First-principles data

Crystal & Symmetry & Case & Functional & Remark & Result \\
\hline
GaAlSb2 & P-4m2 & interstitial Na, an ordered alloy & r²SCAN+rVV10 with HSE06 band edges & a lower state may be missing & maximum stable charge state 1 e; minimum stable charge state 0.00 e \\
F substitutional at the Te site of freestanding single-layer GaTe & - & - & rev-vdW-DF2 & its spin or shape changed in this method; such values missed their lab check & (0/-1) defect level above the top of the valence band 1.01 eV; (0/-1) defect level below the bottom of the conduction band 0.44 eV; (0/-1) transition level referenced to vacuum -4.49 eV \\
a-Ga-Zn-O (cation ratio Ga:Zn = 1:2) & - & O atom (of those within 4 Å) whose 1s level changes most at interstitial H (charge -1) & LAK on r²SCAN geometries & such values missed their lab check; a learned potential made the glass; some sites include a lasting rearrangement of the glass; most sites probably have a lower form & mean magnitude of the ¹⁷O quadrupolar coupling constant C_Q over 29 sites 3.85 MHz; lower end of the range of ¹⁷O C_Q magnitudes across 29 sites 1.23 MHz; maximum magnitude of the ¹⁷O quadrupolar coupling constant C_Q over 29 sites 6.06 MHz; 1σ variation over 29 sites in the unsigned ¹⁷O NMR quadrupolar coupling C_Q 1.45 MHz; 6-site mean of the magnitude of C_Q = eQV_zz/h for O-17 bound to 2 Ga and 1 Zn 5.00 MHz; 8-site mean of the magnitude of C_Q = eQV_zz/h for O-17 bound to 1 Ga and 2 Zn 5.03 MHz \\
amorphous Ga-Zn oxide (Ga:Zn = 1:5) & - & Zn atom (bonded to 4 O; 3.71 Å from the defect) at an O vacancy (charge 0; the missing O was bonded to 1 Ga and 3 Zn; nearest metals Zn at 1.5 Å, Zn at 1.6 Å, Zn at 1.6 Å, Ga at 2.6 Å and Zn at 3.2 Å) & HSE06 on r²SCAN geometries & such values missed their lab check; a learned potential made the glass & C_Q (e²qQ/h) of ⁶⁷Zn -9.9 MHz \\
the reaction Ru(Me-amd)2(CO)2* → Ru(Me-amd)(CO)2* + Me-amd* on Ru(10-15) precovered with 5.9 CH3 per nm² & - & 1.69 nm² cell, Me-amd: N,N'-dimethylacetamidinate & optB88-vdW//rev-vdW-DF2 & the same calculation in rev-vdW-DF2 missed its lab check on clean surfaces' barriers; the layer rearranges into a higher form than its reference, and a lower one may exist; the search may have missed a lower arrangement of the layer & activation energy from the adsorbed reactant 0.13 eV; energy of the activated complex relative to the reactant in the gas phase -1.97 eV; ΔE$_{TS}$ relative to the clean surface (gas-phase reference for both) 3.50 eV \\
ZnTe & F-43m & N on Te's site next to a vacancy of Te, charge +1, Cs symmetry, atom: the defect's N, with 4 Zn as neighbours & r2SCAN meta-GGA & the structure may be metastable in r2SCAN; further local modes may be missing & Einstein frequency along the stiffest axis (all other atoms fixed) 547 1/cm; Einstein-oscillator wavenumber ν̃_E for one atom vibrating along its second-stiffest axis in an otherwise rigid lattice 498 1/cm; lowest principal Einstein frequency of the atom with the rest of the lattice held fixed 456 1/cm \\
a-In-Ga-O (cation ratio In:Ga = 3:1) & - & O atom (bonded to 3 In and 1 Ga; 3.91 Å from the defect) at interstitial H (charge -1; as H on metal; nearest metals In at 1.7 Å, In at 2.0 Å, In at 3.0 Å, In at 3.3 Å and In at 3.4 Å) & r2SCAN meta-GGA & such values missed their lab check; a learned potential made the glass; usually not the lowest form at this charge & ¹⁷O quadrupole coupling C_Q (eQV_zz/h) -2.44 MHz; electric field gradient asymmetry parameter 0.79 \\
monoclinic ZrO$_2$ & - & silicon-on-zirconium substitution adjacent to an yttrium-on-zirconium substitution (SiZr–YZr), charge 0, spin 1/2, about C1 symmetry, nucleus: Zr with 7 O at 2.05 to 2.27 Å, 2.27 Å from the atom with the most spin & PBEsol on HSE06 geometries & a lower, rearranged state exists; the isotropic part lacks core polarization & Zr-91 spin-dipolar hyperfine constant A$_{dip}$ (A∥ = A$_{iso}$ + 2A_dip) 0.29 MHz \\